Computed values

Hf₂Ti₃CN₄ (R3m, no. 160), +1.5% shear strain between [0001] and [1-100] | PBE | nearest-neighbor distance averaged over all atoms 2.168 Å | minimum distance from C to its nearest neighbors 2.156 Å | distance from carbon to the furthest atom in its first coordination sphere 2.237 Å
LiNbO2 (P63/mmc), +2% biaxial strain in the (11-20) plane, other dimensions held | PBEsol | nearest-neighbor distance averaged over all atoms 2.133 Å | minimum distance from O to its nearest neighbors 2.133 Å | distance from oxygen to the furthest atom in its first coordination sphere 2.179 Å
HfSSe (P3m1, no. 156), -3.6% biaxial strain in the (0001) plane, other dimensions held | PBE+D3(BJ) | nearest-neighbor distance averaged over all atoms 2.556 Å | minimum distance from S to its nearest neighbors 2.512 Å | distance from sulfur to the furthest atom in its first coordination sphere 2.512 Å
YbMg₂SbBi (P3m1, no. 156), -2.25% uniaxial strain along [0001], other dimensions held | PBE | nearest-neighbor distance averaged over all atoms 2.962 Å | minimum distance from Mg to its nearest neighbors 2.881 Å
ScLuTa2O8 (P2), +3% uniaxial strain along [001], other dimensions held | PBE | nearest-neighbor distance averaged over all atoms 1.995 Å | minimum distance from O to its nearest neighbors 1.913 Å | distance from oxygen to the furthest atom in its first coordination sphere 2.299 Å
PtPd3Ge2Si2 (Pm), +1.12% shear strain between [100] and [010] | PBEsol | nearest-neighbor distance averaged over all atoms 2.449 Å | minimum distance from Ge to its nearest neighbors 2.471 Å | distance from germanium to the furthest atom in its first coordination sphere 2.903 Å
NaAgSc2Te2Se2 (P4/mmm), +5.4% shear strain between [110] and [001] | r²SCAN | nearest-neighbor distance averaged over all atoms 2.859 Å | minimum distance from Sc to its nearest neighbors 2.859 Å | distance from scandium to the furthest atom in its first coordination sphere 2.939 Å
GaSbSeTe₂, sheet | PBE | nearest-neighbor distance averaged over all atoms 2.864 Å | separation of the outermost nuclei along the surface normal 6.669 Å | a-axis length 4.105 Å | ⟨dNN⟩ (Ga site, 6-fold coordination) 2.826 Å
AgAuHgSiSe₄ (I4̄, no. 82) | LDA | nearest-neighbor distance averaged over all atoms 2.412 Å | a-axis length 5.827 Å | c lattice constant 11.51 Å | ⟨dNN⟩ (Se site, 4-fold coordination) 2.519 Å
Sn2GeSe6 (C2/m), +2.4% biaxial strain in the (001) plane, other dimensions held | PBE+D3(BJ) | nearest-neighbor distance averaged over all atoms 2.660 Å | minimum distance from Ge to its nearest neighbors 2.585 Å | distance from germanium to the furthest atom in its first coordination sphere 2.654 Å
Si₂AsP, sheet, +1% biaxial strain in its plane | PBE | nearest-neighbor distance averaged over all atoms 2.324 Å | separation of the outermost nuclei along the surface normal 4.728 Å | minimum distance from P to its nearest neighbors 2.279 Å | distance from phosphorus to the furthest atom in its first coordination sphere 2.321 Å
zinc(II) oxide, +3% shear strain between [11-20] and [0001] | LDA | nearest-neighbor distance averaged over all atoms 1.950 Å | minimum distance from Zn to its nearest neighbors 1.950 Å | distance from zinc to the furthest atom in its first coordination sphere 1.956 Å
thiospinel ZnCo₂S₄, +3% uniaxial strain along [001], other dimensions held | PBEsol | nearest-neighbor distance averaged over all atoms 2.260 Å | minimum distance from S to its nearest neighbors 2.246 Å | distance from sulfur to the furthest atom in its first coordination sphere 2.347 Å
GeSiN₂O (Cm, no. 8), +2% biaxial strain in the (001) plane, other dimensions held | PBEsol | nearest-neighbor distance averaged over all atoms 1.724 Å | minimum distance from N to its nearest neighbors 1.725 Å | distance from nitrogen to the furthest atom in its first coordination sphere 1.846 Å
molybdenum diselenide, sheet, -2.4% uniaxial strain in its plane, at right angles to a shortest lattice vector | PBEsol | nearest-neighbor distance averaged over all atoms 2.498 Å | separation of the outermost nuclei along the surface normal 3.350 Å | minimum distance from Mo to its nearest neighbors 2.498 Å | distance from molybdenum to the furthest atom in its first coordination sphere 2.516 Å | lateral strain ε_lat (in-plane) 0.567 %
BaPbHf₂O₆ (P4/mmm, no. 123), +1.8% shear strain between [100] and [001] | r²SCAN | nearest-neighbor distance averaged over all atoms 2.232 Å | minimum distance from O to its nearest neighbors 2.048 Å | distance from oxygen to the furthest atom in its first coordination sphere 2.091 Å